Calculated properties

1. PdIn–O-terminated diamond (100) interface: r2SCAN with HSE06 band edges (remark: this method failed its lab check) electron barrier 3.26 eV, hole barrier 2.04 eV
2. Ti2Pd–diamond (100) interface: r2SCAN with HSE06 band edges (remark: this method failed its lab check) electron barrier 3.63 eV, hole barrier 1.66 eV
3. CoAl(110) on AlN(11−20) (wurtzite structure): r2SCAN+rVV10 with HSE06 band edges electron barrier 2.67 eV
4. hafnium trialuminide–AlGaN2 (000-1) interface: r2SCAN with HSE06 band edges (remark: this method failed its lab check) electron barrier 1.75 eV, hole barrier 2.44 eV
5. rhodium silicide–silicon (100) interface, with Cl segregation: r2SCAN with HSE06 band edges (remark: this method failed its lab check) electron barrier 0.63 eV, hole barrier 0.48 eV
6. VPd3–O-terminated diamond (100) interface: r2SCAN with HSE06 band edges (remark: this method failed its lab check) electron barrier 3.31 eV, hole barrier 1.98 eV
7. zirconium monosilicide–silicon (100) interface, with S segregation: r2SCAN with HSE06 band edges (remark: this method failed its lab check) electron barrier 0.44 eV, hole barrier 0.68 eV
8. nickel(II) sulfide (11-20)/Ba2ZnN2 (001) contact: r2SCAN+rVV10 with HSE06 band edges (remark: this method failed a lab check: a barrier's change between two metals on one substrate) electron barrier 0.97 eV, hole barrier 0.22 eV
9. P213 RhSi(110) on Pnma MoO3(100): r2SCAN+rVV10 with HSE06 band edges (remark: this method failed a lab check: a barrier's change between two metals on one substrate) electron barrier 0.17 eV, hole barrier 3.03 eV
10. tungsten (110)/quartz-type silica (0001): r2SCAN+rVV10 with HSE06 band edges electron barrier 2.48 eV; vs experiment: W on SiO2 (amorphous): Schottky barrier for electrons = 3.6 eV (film, 300 K, photoelectric threshold, metal into oxide, internal photoemission)
11. NiGe on Ga2AsSb(001): r2SCAN with HSE06 band edges (remark: this method failed a lab check: a barrier's change between two contacts on one III–V crystal; this method failed a lab check: a barrier's change between two nitrides or other such compounds on Si or Ge) electron barrier 0.14 eV, hole barrier 0.27 eV
12. zirconium trisulfide monolayer/niobium carbide (100): r2SCAN+rVV10 with HSE06 band edges (remark: this method failed a lab check: a barrier's change between two contacts, against spectra) electron barrier 0.022 eV, hole barrier 2.002 eV
13. holmium monotelluride (100)/gallium arsenide (110) contact: r2SCAN+rVV10 with HSE06 band edges (remark: this method failed a lab check: a barrier's change between two metals on one substrate; 4f levels left out) electron barrier 0.41 eV, hole barrier 0.90 eV
14. niobium monoboride (001)/gallium phosphate (0001) contact: r2SCAN+rVV10 with HSE06 band edges (remark: this method failed a lab check: a barrier's change between two metals on one substrate) electron barrier 2.00 eV, hole barrier 4.71 eV
15. CuAl (11-2)/K2PtS2 (011) contact: r2SCAN+rVV10 with HSE06 band edges (remark: this method failed a lab check: a barrier's change between two metals on one substrate) electron barrier 0.70 eV, hole barrier 1.70 eV
16. silver (001)/YLF (112): r2SCAN+rVV10 with HSE06 band edges electron barrier 3.80 eV
17. YIr2–silicon (110) interface: r2SCAN with HSE06 band edges (remark: this method failed its lab check) electron barrier 0.55 eV, hole barrier 0.57 eV
18. CoSn2 on Si(110): r2SCAN with HSE06 band edges (remark: this method failed its lab check) electron barrier 0.59 eV, hole barrier 0.53 eV
19. rhodium (111)/baddeleyite-type zirconia (111): r2SCAN+rVV10 with HSE06 band edges electron barrier 1.91 eV
20. dicobalt silicide (001)/Cs2HgO2 (110) contact: r2SCAN+rVV10 with HSE06 band edges (remark: this method failed a lab check: a barrier's change between two metals on one substrate) electron barrier 0.59 eV, hole barrier 2.81 eV
21. Pnma IrSi(010) on P63/mmc MoS2(0001): r2SCAN+rVV10 with HSE06 band edges (remark: this method failed a lab check: a barrier's change between two metals on one substrate) electron barrier 0.55 eV, hole barrier 0.89 eV
22. La0.8Al0.2O1.29N0.14/Si3Ge heterojunction: r2SCAN with hybrid band edges (remark: a learned potential made the glass; this method failed its lab check) electron barrier 1.719 eV, hole barrier 1.539 eV
23. TaRh3 on Ge(111): r2SCAN with HSE06 band edges (remark: this method failed its lab check) electron barrier 0.59 eV, hole barrier 0.06 eV
24. Al0.7Ca0.3O1.35/3C-SiC heterojunction: r2SCAN with hybrid band edges (remark: a learned potential made the glass; this method failed its lab check) electron barrier 2.824 eV, hole barrier 1.827 eV
25. vanadium aluminum carbide (0001)/dicalcium aluminate (010) contact: r2SCAN+rVV10 with HSE06 band edges (remark: this method failed a lab check: a barrier's change between two metals on one substrate) electron barrier 1.48 eV, hole barrier 3.80 eV
26. nickel (111)/baddeleyite-type hafnium oxide (001): r2SCAN+rVV10 with HSE06 band edges electron barrier 1.89 eV; vs experiment: Ni on HfO2: Schottky barrier for electrons = 3.4 eV (ALD film on (100) Si, internal photoemission)
27. BaPd (010)/magnesium fluoride (100) contact: r2SCAN+rVV10 with HSE06 band edges (remark: this method failed a lab check: a barrier's change between two metals on one substrate) electron barrier 1.03 eV, hole barrier 8.60 eV
28. amorphous Ta2O5 on InAs: r2SCAN with hybrid band edges (remark: a learned potential made the glass; this method failed its lab check) electron barrier 2.494 eV, hole barrier 2.949 eV
29. palladium monogermanide–zinc oxide (0001) interface: r2SCAN with HSE06 band edges (remark: this method failed its lab check) electron barrier 0.30 eV, hole barrier 2.20 eV
30. trimolybdenum silicide–germanium (100) interface: r2SCAN with HSE06 band edges electron barrier 0.46 eV, hole barrier 0.19 eV
31. WIr–gallium nitride (0001) interface: r2SCAN with HSE06 band edges (remark: this method failed its lab check) electron barrier 1.45 eV, hole barrier 1.71 eV
32. platinum diselenide (0001)/RbHgF3 (100) contact: r2SCAN+rVV10 with HSE06 band edges (remark: this method failed a lab check: a barrier's change between two metals on one substrate) electron barrier 1.29 eV, hole barrier 0.94 eV